DFT results

- orthorhombic Sr4Cd3Ga in Pmm2, #25: PBEsol compression modulus 27 GPa
- tetragonal LiIn3Sb2Te2 in P-4m2, #115: PET-MAD-S 1.6 (machine-learned potential) compression modulus 32 GPa
- trigonal Ni3CuAl2 in P3m1, #156: MACE-MPA-0 (machine-learned potential) compression modulus 143 GPa
- Y2SiGe in Amm2: r²SCAN compression modulus 89 GPa
- tetragonal BeCu2PbSe4 in I-42m, #121: PET-OMAD-S (machine-learned potential) compression modulus 61 GPa
- tetragonal CaYSe2 in P4/mmm, #123: PBEsol compression modulus 70 GPa
- HfSTe in F-43m: HSE06 compression modulus 39 GPa
- hexagonal VCoGe in P63mc, #186: r²SCAN compression modulus 171 GPa
- orthorhombic LuSeCl in Pmmn, #59: rev-vdW-DF2 compression modulus 28 GPa
- trigonal Cu2FeAlO4 in P-3m1, #164: PET-OMat-S (machine-learned potential) compression modulus 145 GPa
- triclinic CuHgGe2P3As in P1, #1: PET-OMat-S (machine-learned potential) compression modulus 69 GPa
- orthorhombic EuPtAl2 in Cmcm, #63: r²SCAN compression modulus 67 GPa
- rhombohedral SrPdCl6 in R-3, #148: HSE06 compression modulus 21 GPa
- tetragonal Cd5S2SeTe2 in I4mm, #107: PET-MAD-S 1.6 (machine-learned potential) compression modulus 48 GPa
- monoclinic Co2Ni2PtAl5 in P2/m, #10: SevenNet-l3i5 (machine-learned potential) compression modulus 173 GPa
- tetragonal Ti5Pt3 in P4/mmm, #123: MACE-MPA-0 (machine-learned potential) (remark: doubtful: it relaxed to a cell whose proportions differ from the given one's by over 8%) compression modulus 186 GPa
- orthorhombic Fe3PtPdNi7 in Pmmm, #47: SevenNet-l3i5 (machine-learned potential) compression modulus 210 GPa
- monoclinic RuPt5 in C2/m, #12, at 16 GPa: PBEsol compression modulus 380 GPa
- hexagonal NiSn8 in P-62m, #189: PBEsol compression modulus 54 GPa
- MgZrAu in P-62m, on the lattice of MgZrPd: r²SCAN compression modulus 134 GPa
- tetragonal Al2Mo2AgCu3 in P4mm, #99: PET-OMat-S (machine-learned potential) compression modulus 151 GPa
- hexagonal TiNiGe in P-6m2, #187: PET-OMat-S (machine-learned potential) compression modulus 143 GPa
- cubic WMo3 in Fm-3m, #225, at 5 GPa: optB88-vdW compression modulus 291 GPa
- tetragonal Co2FeB2 in P4/mbm, #127: SevenNet-0 (machine-learned potential) compression modulus 268 GPa